PET-MAD-S 1.6 (machine-learned potential) run on RuPt2AuAl2 (P-4m2, tetragonal) finished: elastic constant C11 = 154.9 GPa, elastic constant C12 = 154.9 GPa, elastic constant C13 = 147.1 GPa, elastic constant C33 = 188.1 GPa, elastic constant C44 = 40.54 GPa
PET-OMat-S (machine-learned potential) run on Ba2Au (P-3m1, trigonal) finished: elastic constant C11 = 22.74 GPa, elastic constant C12 = 4.35 GPa, elastic constant C13 = -0.89 GPa, elastic constant C33 = -0.12 GPa, elastic constant C44 = 0.06 GPa
LDA run on SrAg2Te2 (P-3m1, trigonal) (remark: doubtful: the cell is unstable against strain in DFT) finished: elastic constant C11 = 75.62 GPa, elastic constant C12 = 47.13 GPa, elastic constant C13 = 40.25 GPa, elastic constant C33 = 75.08 GPa, elastic constant C44 = -30.34 GPa
r²SCAN run on LaBiCu2O2Te2 (P4mm, tetragonal) finished: elastic constant C11 = 140.8 GPa, elastic constant C12 = 43.39 GPa, elastic constant C13 = 50.12 GPa, elastic constant C33 = 89.76 GPa, elastic constant C44 = -115.3 GPa
MACE-MPA-0 (machine-learned potential) run on CaCuGeH (P4/nmm, tetragonal) finished: elastic constant C11 = 95.92 GPa, elastic constant C12 = 17.88 GPa, elastic constant C13 = 35.87 GPa, elastic constant C33 = 61.35 GPa, elastic constant C44 = -10.21 GPa
PET-OMat-S (machine-learned potential) run on PdNiSn2 (P4/mmm) finished: elastic constant C11 = 117.4 GPa, elastic constant C12 = 92.86 GPa, elastic constant C13 = 96.27 GPa, elastic constant C33 = 109.3 GPa, elastic constant C44 = -2.02 GPa
vdW-DF2 run on TiRhCuSn (F-43m) (remark: doubtful: the cell is unstable against strain in DFT) finished: elastic constant C11 = 110.6 GPa, elastic constant C12 = 124.5 GPa, elastic constant C44 = 38.41 GPa
PET-OMat-S (machine-learned potential) run on CdBiSbTe (R3m, rhombohedral) finished: elastic constant C11 = 38.38 GPa, elastic constant C12 = 20.96 GPa, elastic constant C13 = 18.13 GPa, elastic constant C33 = 31.83 GPa, elastic constant C44 = -5.86 GPa
EAM (force field) run on WPdNi2 (I-4m2, tetragonal) finished: elastic constant C11 = 116.0 GPa, elastic constant C12 = 269.4 GPa, elastic constant C13 = 167.0 GPa, elastic constant C33 = 280.1 GPa, elastic constant C44 = 64.64 GPa
GGA-PBEsol run on Ti4WV3C4 (R3m) (remark: doubtful: the cell is unstable against strain in DFT) finished: elastic constant C11 = 260.3 GPa, elastic constant C12 = 183.2 GPa, elastic constant C13 = 136.1 GPa, elastic constant C33 = 321.4 GPa, elastic constant C44 = -1.88 GPa
GGA-PBEsol run on Ti2N (P-3m1) (remark: doubtful: the cell is unstable against strain in DFT) finished: elastic constant C11 = 378.4 GPa, elastic constant C12 = 72.62 GPa, elastic constant C13 = 83.59 GPa, elastic constant C33 = 372.6 GPa, elastic constant C44 = -57.39 GPa
SevenNet-0 (machine-learned potential) run on AuAgCl6 (P312, trigonal) finished: elastic constant C11 = 17.25 GPa, elastic constant C12 = 16.77 GPa, elastic constant C13 = 13.27 GPa, elastic constant C33 = 35.32 GPa, elastic constant C44 = 5.07 GPa
PET-OMat-S (machine-learned potential) run on LaSn2 (Fd-3m, cubic) finished: elastic constant C11 = 39.43 GPa, elastic constant C12 = 51.82 GPa, elastic constant C44 = 5.63 GPa
LDA run on Cd2AgSn (F-43m, cubic) (remark: doubtful: the cell is unstable against strain in DFT) finished: elastic constant C11 = 57.75 GPa, elastic constant C12 = 85.33 GPa, elastic constant C44 = -1.30 GPa
SevenNet-0 (machine-learned potential) run on ordered ScTe0.5Se1.5 (P-4m2, tetragonal) finished: elastic constant C11 = 102.1 GPa, elastic constant C12 = 110.7 GPa, elastic constant C13 = 57.01 GPa, elastic constant C33 = 95.22 GPa, elastic constant C44 = 8.24 GPa
PET-OMat-S (machine-learned potential) run on ZnHg2Cu3 (P-3m1, trigonal) finished: elastic constant C11 = 139.1 GPa, elastic constant C12 = 88.50 GPa, elastic constant C13 = 73.67 GPa, elastic constant C33 = 149.9 GPa, elastic constant C44 = 6.97 GPa
SOGGA run on SrSnN2 (I-42d, tetragonal) (remark: doubtful: the cell is unstable against strain in DFT) finished: elastic constant C11 = 231.5 GPa, elastic constant C12 = 67.16 GPa, elastic constant C13 = 66.74 GPa, elastic constant C33 = 77.93 GPa, elastic constant C44 = 47.59 GPa
GGA-PBEsol run on KAuTe (F-43m, cubic) (remark: doubtful: the cell is unstable against strain in DFT) finished: elastic constant C11 = 71.56 GPa, elastic constant C12 = 25.49 GPa, elastic constant C44 = -92.88 GPa
r²SCAN run on PbCrF6 (R-3) (remark: doubtful: the cell isn't fully relaxed) finished: elastic constant C11 = 41.24 GPa, elastic constant C12 = 2.72 GPa, elastic constant C13 = 13.18 GPa, elastic constant C33 = 20.24 GPa, elastic constant C44 = -2.87 GPa, largest spin moment on one atom = 1.730 μB
r²SCAN run on Cr2Zn (I4/mmm, tetragonal) (remark: not the ground state; doubtful: the cell is unstable against strain in DFT) finished: elastic constant C11 = 337.2 GPa, elastic constant C12 = 154.2 GPa, elastic constant C13 = 131.9 GPa, elastic constant C33 = 232.8 GPa, elastic constant C44 = -88.10 GPa
SevenNet-0 (machine-learned potential) run on CuAu2NiIn (P3m1, trigonal) finished: elastic constant C11 = 126.5 GPa, elastic constant C12 = 102.7 GPa, elastic constant C13 = 89.78 GPa, elastic constant C33 = 129.0 GPa, elastic constant C44 = -1.78 GPa
MACE-MPA-0+D3(BJ) (machine-learned potential) run on P2SSe2 (R-3m, rhombohedral) finished: elastic constant C11 = 57.27 GPa, elastic constant C12 = 17.16 GPa, elastic constant C13 = 12.51 GPa, elastic constant C33 = 42.16 GPa, elastic constant C44 = -0.78 GPa
PET-MAD-S 1.6 (machine-learned potential) run on InAl5N4P2 (P3m1, trigonal) finished: elastic constant C11 = 200.7 GPa, elastic constant C12 = 99.13 GPa, elastic constant C13 = 42.11 GPa, elastic constant C33 = 134.0 GPa, elastic constant C44 = -283.6 GPa
HSE run on LiZn2GaAl (I-4m2, tetragonal) (remark: doubtful: the cell is unstable against strain in DFT) finished: elastic constant C11 = 37.26 GPa, elastic constant C12 = 82.96 GPa, elastic constant C13 = 30.19 GPa, elastic constant C33 = 125.5 GPa, elastic constant C44 = 19.46 GPa
SG4 run on Ta2RuRh (Fm-3m, cubic) (remark: doubtful: the cell is unstable against strain in DFT) finished: elastic constant C11 = 119.5 GPa, elastic constant C12 = 333.5 GPa, elastic constant C44 = 72.64 GPa
GGA-PBEsol run on HfSi3C4 (P-4m2) (remark: doubtful: the cell is unstable against strain in DFT) finished: elastic constant C11 = 411.4 GPa, elastic constant C12 = 41.53 GPa, elastic constant C13 = 133.3 GPa, elastic constant C33 = 335.3 GPa, elastic constant C44 = -18.76 GPa
PET-MAD-S 1.6 (machine-learned potential) run on MgSrNF (R3m) (remark: doubtful: the cell is unstable against strain in DFT) finished: elastic constant C11 = 123.2 GPa, elastic constant C12 = 25.81 GPa, elastic constant C13 = -9.49 GPa, elastic constant C33 = 13.24 GPa, elastic constant C44 = -11.96 GPa
MACE-MPA-0 (machine-learned potential) run on ordered TaIn0.5Al0.5 (I-4m2, tetragonal) finished: elastic constant C11 = 158.9 GPa, elastic constant C12 = 171.5 GPa, elastic constant C13 = 102.8 GPa, elastic constant C33 = 179.7 GPa, elastic constant C44 = 61.18 GPa
PET-OMat-S (machine-learned potential) run on Pb3Ge2S2Se3 (R3m, rhombohedral) finished: elastic constant C11 = 67.85 GPa, elastic constant C12 = 25.32 GPa, elastic constant C13 = 23.07 GPa, elastic constant C33 = 36.24 GPa, elastic constant C44 = -19.82 GPa
HSE run on K2LiSb (F-43m, cubic) (remark: doubtful: the cell is unstable against strain in DFT) finished: elastic constant C11 = 33.76 GPa, elastic constant C12 = 16.93 GPa, elastic constant C44 = -8.39 GPa
GGA-PBEsol run on KCs2F3 (I4/mmm, tetragonal) finished: elastic constant C11 = 7.92 GPa, elastic constant C12 = 9.84 GPa, elastic constant C13 = 9.19 GPa, elastic constant C33 = 18.21 GPa, elastic constant C44 = 0.97 GPa
PBEsol+D3 run on Ba2HgP2 (I4/mmm) finished: elastic constant C11 = 61.77 GPa, elastic constant C12 = 29.32 GPa, elastic constant C13 = 0.82 GPa, elastic constant C33 = 67.49 GPa, elastic constant C44 = -1.51 GPa